Q: What does r2SCAN+rVV10 give for the reaction Mg(C5H5)2(g) + H* → MgC5H5* + C5H6(g) (exchange with a surface group; the molecule's C atom bonds to the surface group's H atom, and the rest of the molecule stays on the surface) at a surface Al atom on hydrogen-covered AlN(0001) (75% H coverage of the top-layer atoms, lateral cell area 1.00 nm²) (remark: not checked against measurements)?
A: The activation energy referenced to an intermediate is 2.24 eV and the ΔE‡ measured from the infinitely separated reactants is -0.11 eV.

Task: estimate the r2SCAN result for an O atom (bonded to 3 In and 1 Zn; 3.44 Å from the defect) at an O vacancy holding one H (charge -1; as H on metal; the missing O was bonded to 2 In and 1 Zn; nearest metals Ga at 1.1 Å, Zn at 1.8 Å, Zn at 2.0 Å, In at 3.3 Å and Zn at 3.4 Å) in amorphous mixed oxide of indium, gallium and zinc in the atomic proportions 3:1:1 (remark: not checked against measurements; a learned potential made the glass; it may ionize in a larger cell; metals trap two of the electrons, and in HSE06 such forms are almost never as stable as charge +1; without the cell's charged background, about 0.2 eV higher per unit of positive charge; with the core hole its sign may differ).
Answer: initial-state chemical shift of the O 1s binding energy from its mean in the defect-free film -0.21 eV and O 1s binding energy shift without final-state effects, relative to the same atom in the absence of the defect -0.09 eV

Task: estimate the HISS result for molecular O₂ at an interstitial site in a-In-Ga-O (In:Ga atomic ratio 2:1) (at a site beside a void where it rests at charge 0 as a triplet O2 molecule, with O bonded to In at 2.40 Å, and O bonded to In at 2.63 Å) (remark: a learned potential made the glass; not checked against measurements, and a related check on crystals missed; one site in one model).
Answer: effective two-electron correlation energy (U_eff) 1.42 eV

Task: estimate the ωB97X-D3(BJ) result for gaseous TaO(OH)3 (name: trihydroxooxotantalum).
Answer: shortest centre–ligand Ta–O bond distance 1.720 Å, longest Ta(center)–O(ligand) distance 1.912 Å, minimum O-Ta-O angle 109 deg and maximum O-Ta-O angle 110 deg

Task: estimate the HSE06 on r2SCAN+rVV10 geometries result for wurtzite GaN with 2.08% Li and 4.17% Zr on the cation sublattice (unstressed, one Ga₄₅Zr₂LiN₄₈ SQS, +P to −P along the lowest unconstrained path located, 48 f.u. switched) (remark: not checked against measurements).
Answer: ferroelectric switching barrier 100.5 meV per formula unit

Task: estimate the CCSD(T)//ωB97X-D3(BJ) result for the gas-phase dissociative ionization e⁻ + OsH2 → OsH + H⁺ + 2 e⁻ (remark: not checked against measurements).
Answer: thermodynamic threshold energy at 0 K 16.37 eV

Q: What does r2SCAN+rVV10 give for pseudomorphic Pd on Al(110) (1 monolayer)?
A: The work function Φ is 4.58 eV, the shortest distance between the first layer and substrate Al atoms is 2.41 Å, the magnitude of the Hirshfeld spin population N↑ − N↓ per atom in the top layer is 0.00 μB and the εd − EF (top layer) is -3.19 eV.

Q: What does r2SCAN+rVV10 give for one He atom in Nb₂O₅ in the amorphous state (lowest-energy solute site in one amorphous cell, centred 2.77 Å from the nearest atom of the solute-free host, minimum solute–host separation r(He–O) = 2.80 Å) (remark: not checked against measurements; a learned potential made the glass)?
A: The insertion energy (from the gas phase, negative when bound) is -0.04 eV and the zero-point correction to the dissolution energy is 0.03 eV.

Q: What does transition-state theory on optB88-vdW//r2SCAN+rVV10 give for the reaction [C4H11O3Si]* + Mo(CO)6 → [C4H11O3Si]Mo(CO)5* + CO at a full inhibitor layer of butyltrihydroxysilane (bound by Si(nBu)(OH)3 + NH2* → SiC4H11O3* + NH3; 3.4 per nm²), less one molecule per cell, on amorphous Si₃N₄, surface groups: 4.3 NH₂/nm² + 4.3 NH/nm² (1.16 nm² supercell, gas pressure 10 Pa) (remark: not checked against measurements; its edge-sharing tetrahedra may be unusually reactive; one patch of a glass that a learned potential made; the reference layer relaxed to a lower form; the separated products may be too high; the slab has a lower form; with estimated vibrations)?
A: The log10 of the first-order rate constant for desorption of the gaseous product in s⁻¹ at 250 °C is 12.5.

Task: estimate the rev-vdW-DF2 result for the reaction chd* → cyclo[CH2CHCHCHCHCH]* + H* on Ir(111) (chd: 1,3-cyclohexadiene) (remark: not checked against measurements).
Answer: reaction energy relative to isolated adsorbed species, without coadsorbate interactions -0.48 eV

Task: estimate the RPBE//r2SCAN+rVV10 result for the reaction NiCp2 → Ni(C5H5)* + C5H5* (NiCp2 = bis(cyclopentadienyl)nickel) on clean Ru(0001) (1.01 nm² surface unit cell) (remark: r2SCAN+rVV10 missed its lab check on barriers; a higher saddle may lie on the way; crowded by its periodic images; the adsorbed molecule has a nearly broken bond).
Answer: energy barrier with respect to the adsorbed state 0.26 eV

Task: estimate the r2SCAN result for the recoil ejection of SiCl3 from the surface of Si(100)-(2×1):H surface (initially one H per dimer atom) with HCl added at a coverage of 5.1 nm⁻² (entire SiCl₃ fragment knocked perpendicularly away from the surface, initially held by 1 Si–Si bond with its Si atom 1.07 Å lower than the highest atom, lateral cell area 1.18 nm², 0 K).
Answer: length of its Si-Si bond to the surface (before the kick) 2.34 Å, mean Si-Cl bond length within the group (before the kick) 2.04 Å and net Bader charge on the group before the kick -0.34 e

Q: What does RPBE on r2SCAN geometries give for P substituting for Ag at the unstable stacking fault for 1/6[11-2] slip on (111) in Ag (silver) (space group Fm-3m) (remark: not checked against measurements)?
A: The ΔE_seg (site adjacent to the fault plane, nearest position, negative = segregation favored) is -0.050 eV.

Task: estimate the PBE0-D3(BJ)//ωB97X-D3(BJ) result for electron-impact ion-pair formation from gas-phase Pt(OH) giving Pt⁺ + OH⁻ (remark: not checked against measurements).
Answer: thermodynamic threshold energy at 0 K 10.37 eV

Q: What does HSE06 give for a-InGaZnO (In:Ga:Zn = 2:1:2) with one O atom replaced by F (remark: a learned potential made the glass; not checked against measurements)?
A: The standard deviation over sites of the reaction energy for filling the O vacancy from ½F₂ (charge +2 when empty, +1 when filled, Fermi level at the CBM) is 0.51 eV.

Q: What does PBEsol give for Lu₄Ru₇Ge₆ (space group Im-3m) (geometry optimized at the r²SCAN level)?
A: The Fermi velocity averaged over the Fermi surface is 2.39 ×10⁵ m/s.

Task: estimate the DD-RSH-CAM result for a W-on-Hf substitution in ordered Hf₀.₅Zr₀.₅O₂ (space group Cmmm) (remark: this charge state isn't settled).
Answer: W–O nearest-neighbour bond length for charge -1 2.12 Å, Δr(W) from the lattice site, q = -1 0.00 Å, W–O nearest-neighbour bond length for charge -2 2.06 Å and Δr(W) from the lattice site, q = -2 0.01 Å

Q: What does PBE0-D3(BJ)//ωB97X-D3(BJ) give for the gas-phase EI fragmentation InF₂Cl + e⁻ → [InF₂]⁺ + Cl + 2e⁻ (remark: not checked against measurements)?
A: The thermodynamic threshold energy at 0 K is 12.56 eV.

Q: What does rev-vdW-DF2 give for the elementary step CH₃C(CH₂)NCHC* + * → CH₂C(CH₂)NCHC* + H* on NiSi₂(111) with Si termination (remark: not checked against measurements)?
A: The reaction energy relative to isolated adsorbed species, without coadsorbate interactions is -0.27 eV.

Task: estimate the ωB97M-V//ωB97X-D3(BJ) result for gaseous ScCl2(SMe2) (name: dichloro(dimethyl sulfide)scandium) (remark: not checked against measurements; a ground state's spin is unsure).
Answer: AEA 0.45 eV

Task: estimate the r2SCAN + T-matrix result for a Sb-on-Al substitution in B3 aluminum phosphide (in the q = +2 charge state) (remark: not checked against measurements; the defect's scattering is probably a little low; a weak resonance can come from the cell's size).
Answer: phonon-scattering resonance frequency f_res 2.7 THz

Q: What does PBEsol give for the Cu_5 cluster on the clean wurtzite ZnO(10-10) surface (most stable structure located, not reacted with the substrate) (remark: the same calculation in r2SCAN+rVV10 missed its lab check)?
A: The energy per atom to break the cluster up completely into isolated adatoms on the surface is 0.99 eV, the single-atom removal energy, referenced to an isolated adatom on the surface is 1.30 eV, the E/atom above the bulk metal is 1.16 eV, the Eb = (E_slab + n E_atom − E_cluster/slab)/n is 2.91 eV and the fragmentation energy into adsorbed clusters of 3 and 2 atoms is 1.19 eV.

Q: What does ωB97M-V/C-PCM//B3LYP-D4 give for the Ge-O bond-breaking step in wet etching of GeO₂ (modeled by the GeCl₃-OGeH₃ cluster) by liquid water (associative route in pure H₂O, 3 explicit waters in addition to the reactants) (remark: this method missed its lab check)?
A: The complexation free energy at 25 °C (reactant complex minus separated reactants) is 37.4 kJ mol⁻¹, the relative free energy ΔG of the adduct IM1 at 25 °C (separated reactants taken as zero) is 23.5 kJ mol⁻¹, the TS2 free energy referenced to the free reactants (H-transfer step, T = 25 °C) is 32.1 kJ mol⁻¹, the Gibbs energy ΔG of the 2nd intermediate (addition complex) relative to the infinitely separated reactants at 25 °C is 34.8 kJ mol⁻¹, the ΔG(INT3, adduct) vs. separated reactants at 25 °C is 27.5 kJ mol⁻¹ and the G_rel of the product complex (25 °C, reference: infinitely separated reactants) is 28.4 kJ mol⁻¹.

Q: What does transition-state theory on r2SCAN-D4//PBE0-D3(BJ) with Lindemann falloff give for the gas-phase reaction Al(CH3)ClF → AlF + CH3Cl (remark: the same calculation in ωB97M-V missed its lab check on main-group rates; the program warned about an electronic state; a bond opens before this saddle, over an unknown barrier)?
A: The log10 of the upper-bound first-order rate constant (s⁻¹) at 300 °C under 100 Pa of N₂ is -24.4.